Computed values

Task: estimate the GGA-PBEsol result for HgSc₂Se₂Te₂ [C2, No. 5] (+3% (001) biaxial strain).
Answer: elastic strain energy 6.790 meV/atom and average in-plane stress (σ_xx + σ_yy)/2 (tensile > 0) 1.155 GPa

Q: What does GGA-PBEsol give for AlB4N5 [I-4m2] (-1.5% biaxial strain in the (001) plane)?
A: The elastic strain energy is 6.973 meV/atom and the average in-plane stress (σ_xx + σ_yy)/2 (tensile > 0) is -11.43 GPa.

Task: estimate the r²SCAN result for ordered Sn₀.₂₅Si₀.₃₇₅Ge₀.₃₇₅ [Pm, No. 6] ([001] axis strained uniaxially by +1%).
Answer: elastic strain energy 0.991 meV/atom and uniaxial stress σ (positive in tension) 1.300 GPa

Q: What does PET-OMat-S (machine-learned potential) give for Co₂HfSi₂ [I4/mmm, No. 139] (-1% (110) biaxial strain)?
A: The elastic strain energy is 3.204 meV/atom and the average in-plane stress (σ_xx + σ_yy)/2 (tensile > 0) is -3.926 GPa.

Task: estimate the MEAM (force field) result for Cu3Au-type VPt₃ ([001] axis strained uniaxially by +1.5%).
Answer: elastic strain energy 1.531 meV/atom and uniaxial stress σ (positive in tension) 2.338 GPa

Task: estimate the r2SCAN+D3(BJ) result for Li2Mg2TlGaO6 [C2] (+1.5% biaxial strain in the (001) plane).
Answer: elastic strain energy 4.129 meV/atom and average in-plane stress (σ_xx + σ_yy)/2 (tensile > 0) 4.399 GPa

Q: What does r²SCAN give for RbAg₂RhF₆ [R-3, No. 148] ((11-20) in-plane biaxial strain of +1.6%, no out-of-plane cell relaxation)?
A: The elastic strain energy is 2.190 meV/atom and the average in-plane stress (σ_xx + σ_yy)/2 (tensile > 0) is 1.279 GPa.

Task: estimate the r²SCAN result for In₇P₂As₃Sb₂ [R3m, No. 160] ([1-100] axis strained uniaxially by -1.5%).
Answer: elastic strain energy 1.284 meV/atom and uniaxial stress σ (positive in tension) -1.012 GPa

Q: What does DFT-LDA give for BaMgOPo [P6₃mc, No. 186] ((0001) in-plane biaxial strain of +3%, no out-of-plane cell relaxation)?
A: The elastic strain energy is 17.39 meV/atom and the average in-plane stress (σ_xx + σ_yy)/2 (tensile > 0) is 3.188 GPa.

Task: estimate the SevenNet-0 (machine-learned potential) result for NbNi₂ [Cmcm, No. 63] (+1.6% (001) biaxial strain).
Answer: elastic strain energy 6.095 meV/atom and average in-plane stress (σ_xx + σ_yy)/2 (tensile > 0) 4.508 GPa

Task: estimate the MACE-MPA-0 (machine-learned potential) result for NbMoN [P4/nmm, No. 129] (-2% (001) biaxial strain).
Answer: elastic strain energy 16.64 meV/atom and average in-plane stress (σ_xx + σ_yy)/2 (tensile > 0) -11.23 GPa

Q: What does r²SCAN give for In₂AlP₂As [P3m1, No. 156] (-0.5% (0001) biaxial strain)?
A: The elastic strain energy is 0.614 meV/atom and the average in-plane stress (σ_xx + σ_yy)/2 (tensile > 0) is -0.782 GPa.

Q: What does r²SCAN give for InAl₂PAs₂ [I-4m2, No. 119] (uniaxially strained by -3% along [110], zero transverse strain)?
A: The elastic strain energy is 7.631 meV/atom and the uniaxial stress σ (positive in tension) is -3.449 GPa.

Task: estimate the GFN1-xTB (tight binding) result for rock-salt titanium carbide [Fm-3m, No. 225] ([001] axis strained uniaxially by -1.5%).
Answer: elastic strain energy 2.605 meV/atom and uniaxial stress σ (positive in tension) -5.830 GPa

Task: estimate the HSE result for ordered Sn₀.₅Ge₀.₂₅Si₀.₂₅ [C2, No. 5] (uniaxially strained by +2.4% along [100], zero transverse strain).
Answer: elastic strain energy 5.741 meV/atom and uniaxial stress σ (positive in tension) 2.718 GPa

Q: What does r²SCAN give for ordered Mg₀.₅Hg₀.₅O [R-3m, No. 166] ([1-100] axis strained uniaxially by +2%)?
A: The elastic strain energy is 1.973 meV/atom and the uniaxial stress σ (positive in tension) is 2.594 GPa.

Task: estimate the r²SCAN result for Ca₃Cd₂Cu₂As₄ [P-3m1, No. 164] (-0.75% (11-20) biaxial strain).
Answer: elastic strain energy 0.983 meV/atom and average in-plane stress (σ_xx + σ_yy)/2 (tensile > 0) -0.975 GPa

Q: What does PET-MAD-S 1.6 (machine-learned potential) give for rock-salt tin(II) telluride [Fm-3m, No. 225] ([110] axis strained uniaxially by +1%)?
A: The elastic strain energy is 0.392 meV/atom and the uniaxial stress σ (positive in tension) is 0.371 GPa.

Q: What does mBEEF give for cesium hexachloroantimonate [R-3, No. 148] (-2.4% (0001) biaxial strain)?
A: The elastic strain energy is 3.916 meV/atom and the average in-plane stress (σ_xx + σ_yy)/2 (tensile > 0) is -0.704 GPa.

Task: estimate the r²SCAN result for rock-salt cadmium oxide ([001] axis strained uniaxially by -1.6%).
Answer: elastic strain energy 1.589 meV/atom, uniaxial stress σ (positive in tension) -2.490 GPa and electronic density of states near the Fermi level (within about 0.2 eV) 0.042 states/eV per atom

Q: What does SevenNet-l3i5 (machine-learned potential) give for ringwoodite (magnesium orthosilicate) (+1% (110) biaxial strain)?
A: The elastic strain energy is 2.103 meV/atom and the average in-plane stress (σ_xx + σ_yy)/2 (tensile > 0) is 3.463 GPa.

Q: What does r²SCAN give for Si7C [Pmm2] (+1.2% uniaxial strain along [010])?
A: The elastic strain energy is 1.587 meV/atom and the uniaxial stress σ (positive in tension) is 2.354 GPa.

Task: estimate the Stillinger-Weber (force field) result for wurtzite cadmium sulphide ([1-100] axis strained uniaxially by +0.5%).
Answer: elastic strain energy 0.203 meV/atom and uniaxial stress σ (positive in tension) 0.523 GPa

Task: estimate the GGA-PBEsol result for Ag₂CdSiSe₃Te [Cm, No. 8] ((100) in-plane biaxial strain of +3%, no out-of-plane cell relaxation).
Answer: elastic strain energy 15.95 meV/atom and average in-plane stress (σ_xx + σ_yy)/2 (tensile > 0) 3.072 GPa